Simulation summary

According to GGA-PBEsol, intermetallic MgPdGa [P$\bar{6}$m2] (remark: without LO-TO splitting) has a top zone-centre optical mode of 242 cm⁻¹.
At the HSE12s level, Gd$_{3}$GaO (gadolinium gallium oxide) [Pm$\bar{3}$m] (-1.2% uniaxial strain along [001]) (remark: not the ground state) shows a density of electronic states g(E) within roughly 0.2 eV on either side of the Fermi level of 0.472 states/eV per atom, a degree of spin polarisation around E$_{F}$ of 41.35 %, a largest single-site spin moment (m$_{max}$) of 7.187 μ_B, an elastic strain energy of 1.089 meV/atom and a uniaxial tensile stress (negative in compression) of -1.254 GPa.
At the DFT-LDA level, SrPdGe$_{3}$ (strontium palladium germanide) [Fmm2] shows a density of electronic states g(E) within roughly 0.4 eV on either side of the Fermi level of 0.324 states/eV per atom.
According to r²SCAN, Zn7SeTe6 [R3m] has a frequency of the lowest Γ-point optical mode (negative values denote imaginary frequencies) of 24.62 cm⁻¹, a lattice thermal conductivity at 300 K, averaged over x, y and z of 10.74 W m⁻¹ K⁻¹, a phonon thermal conductivity κ$_{ph}$ in the plane normal to c at 300 K of 10.99 W m⁻¹ K⁻¹, a c-axis phonon thermal conductivity κ$_{ph}$ at T = 300 K of 10.24 W m⁻¹ K⁻¹ and a mean phonon thermal conductivity κ$_{ph}$ at 300 K, excluding phonon-isotope scattering of 11.09 W m⁻¹ K⁻¹.
At the PET-MAD-S 1.6 (machine-learned potential) level, HfMg5 [Cmmm] shows a frequency of the lowest Γ-point optical mode (negative values denote imaginary frequencies) of 145.7 cm⁻¹.
According to PBEsol+DMFT, ordered RhCd$_{0.5}$Mg$_{1.5}$ [Cmmm] has a maximum long-time d-shell magnetic moment in the paramagnetic phase of 0.063 μ_B, an instantaneous d-shell moment (maximum over sites) of 0.957 μ_B and a mass enhancement factor of 1.079.
According to rSCAN, L12 PdCu3 [Pm-3m] (at 4.5 GPa) has a density of electronic states g(E) within roughly 0.2 eV on either side of the Fermi level of 0.358 states/eV per atom and an average Fermi velocity of 7.384 10⁵ m/s.
According to GGA-PBEsol, BaSrHgP$_{2}$ (barium strontium mercury phosphide) [Cmc2$_{1}$] has a computed E$_{g}$^dir of 0.426 eV.
According to r2SCAN+D3(BJ), YSO [Cmce] has a volume of 16.4 Å3/atom.
At the PET-OMAD-S (machine-learned potential) level, ordered In$_{0.8}$Al$_{0.2}$P$_{0.8}$As$_{0.2}$ [I$\bar{4}$m2] shows an elastic stiffness constant C$_{44}$ of 40.20 GPa, a Voigt-Reuss-Hill Poisson ratio ν$_{VRH}$ of 0.299, a Vickers hardness predicted by an empirical model of 4.610 GPa, a v$_{L}$ (polycrystal) of 4.817 km s⁻¹, a transverse elastic wave velocity in the polycrystal of 2.582 km s⁻¹ and a θ$_{D}$^el of 294.2 K.
According to r²SCAN, Mg$_{2}$NH [R$\bar{3}$m] has a mass per unit volume of 2.393 g/cc, an avg. NN distance r$_{NN}$ of 2.165 angstrom, a unit-cell parameter a of 3.168 angstrom, a unit cell dimension c of 15.24 angstrom and an average nearest-neighbor distance at the 6-coordinate Mg site of 2.236 angstrom.
According to r²SCAN, Al$_{3}$PAsSb [Cm] (at 1.5 GPa) has a distance from arsenic to the furthest atom in its first coordination sphere of 2.459 angstrom and a volume change of -1.968 %.
According to GGA-PBEsol, Al$_{3}$GaGeO$_{8}$ [Cm] has a bulk elastic modulus of 177 GPa.
At the BLYP level, Mg$_{3}$Nb$_{2}$O$_{8}$ (magnesium niobium oxide) [C2/m] shows a volume of 12.5 Å3/atom.
At the r²SCAN level, ZnCdP4 [Pc] shows a Γ-point frequency of the computational cell's topmost phonon branch of 468.3 cm⁻¹ and a mixing enthalpy with respect to Pna21 CdP$_{2}$ and Pna21 ZnP$_{2}$ of 16.43 meV/atom.
At the r²SCAN level, ZrOSe [P4/nmm] shows a volume of 15.0 Å3/atom.
At the GGA-PBEsol level, Cs$_{2}$LaLuS$_{4}$ (cesium lanthanum lutetium sulfide) [P$\bar{3}$m1] shows a computed E$_{g}$^dir of 2.443 eV.
According to PET-MAD-S 1.6 (machine-learned potential), Zn4S2SeTe [I-42m] has a G$_{Hill}$ of 30.13 GPa, a polycrystalline Young's modulus (Hill) of 77.87 GPa, an elastic stiffness constant C$_{11}$ of 88.07 GPa, an elastic stiffness constant C$_{12}$ of 49.44 GPa, an elastic stiffness constant C$_{13}$ of 49.88 GPa and an elastic stiffness constant C$_{33}$ of 87.80 GPa.
At the GGA-PBEsol level, intermetallic La$_{4}$Zn$_{3}$Ga [R$\bar{3}$m] shows a formation energy from the elements of -0.35 eV atom⁻¹.
At the r²SCAN level, La2AuAg3 [Pmm2] (at 3 GPa) shows a frequency of the lowest Γ-point optical mode (negative values denote imaginary frequencies) of 54.58 cm⁻¹.
As measured, unstrained Zn2TiO4 (cubic inverse spinel, Fd-3m) has an optical gap of 3.44 eV (direct Tauc plot, phase assigned within multiphase powder, diffuse reflectance Tauc plot). According to HSE, zinc orthotitanate [Fd$\bar{3}$m] (on the lattice of Zn2HfO4) has a computed energy gap of 4.86 eV.
At the PET-MAD-S 1.6 (machine-learned potential) level, ordered ZnSe$_{0.5}$S$_{0.5}$ [P$\bar{4}$m2] shows a lattice thermal conductivity at 300 K, averaged over x, y and z of 19.31 W m⁻¹ K⁻¹, a phonon thermal conductivity κ$_{ph}$ in the plane normal to c at 300 K of 19.43 W m⁻¹ K⁻¹, a c-axis phonon thermal conductivity κ$_{ph}$ at T = 300 K of 19.08 W m⁻¹ K⁻¹ and a mean phonon thermal conductivity κ$_{ph}$ at 300 K, excluding phonon-isotope scattering of 20.31 W m⁻¹ K⁻¹.
According to SevenNet-0 (machine-learned potential), PtPbBiO$_{6}$ (platinum lead bismuth oxide) [P312] (+2.4% biaxial strain in the (0001) plane) (remark: without LO-TO splitting) has a top zone-centre optical mode of 505 cm⁻¹.
At the r²SCAN level, YHfGe (yttrium hafnium germanide) [P4/nmm] shows a ρ × λ parallel to the c axis of 64.08 10⁻¹⁶ Ω m².
According to HSE, Na6OPo2 [P-3m1] has a computed energy gap of 1.40 eV.
According to r2SCAN-L, Sc$_{6}$AsP$_{2}$S$_{3}$ [C2/m] has a formation energy from the elements of -1.86 eV atom⁻¹.
According to rev-vdW-DF2, Mg6Tl2N [Fm-3m] has a volume of 19.4 Å3/atom.
At the DFT-LDA level, carbon diselenide [Pa$\bar{3}$] shows a formation energy from the elements of 0.88 eV atom⁻¹.
According to rev-vdW-DF2, SrBiBS$_{4}$ [C2/m] has a computed energy gap of 1.42 eV.
At the GGA-PBEsol level, Ta2Mo [P4/nmm] (remark: without LO-TO splitting) shows a top zone-centre optical mode of 244 cm⁻¹.
According to Stillinger-Weber (force field), Zn2STe [R3m] has a volume of 24.3 Å3/atom.
According to HSE, InAlGaAs2Sb [Cm] has a formation energy from the elements of -0.34 eV atom⁻¹.